First-principles data

GGA-PBEsol predicts that α-TiO (space group C2/m) has a net magnetic moment of 0.00 μB per atom. r²SCAN predicts that O₆SrTa₃ (space group Immm) has a net magnetic moment of 0.00 μB per atom. GGA-PBEsol predicts that Ge₂Os (space group P4/mmm) has a net magnetic moment of 0.00 μB per atom. r2SCAN+rVV10 gives AgGaP₄Si₂ (space group I-42m) a net magnetic moment of 0.00 μB per atom. r²SCAN predicts that CuFe₂S₄Zn (space group I-42m) has a net magnetic moment of 0.00 μB per atom. r2SCAN+rVV10 predicts that CaO₃Pd (space group Cmcm) has a net magnetic moment of 0.00 μB per atom. GGA-PBEsol predicts that Ca₃InO₄ (space group Pm-3m) has a net magnetic moment of 0.00 μB per atom. r²SCAN predicts that Zr3B4P (space group P-6m2) has a net magnetic moment of 0.00 μB per atom. HSE06+D3 gives RuSi (space group F-43m) a net magnetic moment of 0.00 μB per atom. r²SCAN predicts that C₅MoNb₄ (space group R-3m) has a net magnetic moment of 0.00 μB per atom. r²SCAN gives AlLiN₄Ti₂ (space group P2/m) a net magnetic moment of 0.00 μB per atom. r²SCAN gives Rh3In3Ge4 (space group Im-3m) a net magnetic moment of 0.00 μB per atom. r²SCAN predicts that ordered Hf₀.₅Ti₀.₅C (space group R-3m) has a net magnetic moment of 0.00 μB per atom. r²SCAN predicts that BaFe2Sb2 (space group I4/mmm) has a net magnetic moment of 0.00 μB per atom. revTPSS predicts that Ag₃Al₅Ga (space group P3m1) has a net magnetic moment of 0.00 μB per atom. r²SCAN gives LiGa2Al3O8 (space group P4332) a net magnetic moment of 0.00 μB per atom. r²SCAN predicts that Ca₂NbO₆Sc (space group R3) has a net magnetic moment of 0.00 μB per atom. r2SCAN+rVV10 gives Bi2Hg4TaO3F7 (space group Pc) a net magnetic moment of 0.00 μB per atom. r²SCAN gives ordered NaMg₀.₅Zn₀.₅P (space group Pna2₁) a net magnetic moment of 0.00 μB per atom. r2SCAN+U gives O₁₁P₂W₂ (space group R-3m) a net magnetic moment of 0.00 μB per atom. r²SCAN gives MnCN2 (space group P63/mmc) a net magnetic moment of 0.00 μB per atom. r²SCAN gives CCaLu₃O₃ (space group I4₁32) a net magnetic moment of 0.00 μB per atom. r2SCAN+U predicts that FeLa₂O₆Rh (space group P2₁/c) has a net magnetic moment of 0.00 μB per atom. HSE gives Al₅O₁₂Sc₃ (space group Ia-3d) a net magnetic moment of 0.00 μB per atom. r²SCAN gives Fe₄P₄RbSr (space group P4/mmm) a net magnetic moment of 0.00 μB per atom. r²SCAN gives rocksalt LaTe (space group Fm-3m) a net magnetic moment of 0.00 μB per atom. r2SCAN+rVV10 gives ordered AuIn₀.₅Al₀.₅Te₂ (space group I-4) a net magnetic moment of 0.00 μB per atom. r2SCAN+rVV10 predicts that Ag₂Pb₂Te₃ (space group R-3m) has a net magnetic moment of 0.00 μB per atom. r²SCAN gives KPSr₂ (space group R-3m) a net magnetic moment of 0.00 μB per atom. GGA-PBEsol gives RhTe₂ (space group Pnma) a net magnetic moment of 0.00 μB per atom. r2SCAN+U gives Rb2V2WTeO12 (space group C2) a net magnetic moment of 0.00 μB per atom. r²SCAN predicts that ordered CsHg₀.₇₅Zn₀.₂₅GaTe₃ (space group C2/c) has a net magnetic moment of 0.00 μB per atom.